DFT results

r2SCAN+rVV10 predicts that a (010)-oriented surface of ZnCu2SiTeSe3 [Cm, no. 8] has a surface energy γ of 0.65 J/m². r2SCAN, from the elastic constants gives GaLiO2 [Pna21, no. 33] a longitudinal sound velocity vl (polycrystalline average) of 6.22 km/s, a shear-wave speed in the polycrystal of 3.46 km/s and an elastic Debye temperature of 520 K. In experiments on GaLiO2 (Pna21), the transverse speed of sound is 3500 m/s (orthorhombic, class 2mm, piezoelectrically stiffened shear mode v4D). derived from displacements and Berry phases for the dielectric response (r2SCAN+U) predicts that CuCrO4 [Cmcm] has a lowest polar transverse optical phonon frequency ωTO of 103 1/cm. r2SCAN+rVV10 gives ZnGeO3 [Pnma, no. 62] a magnetization M of 0.00 μ_B/atom.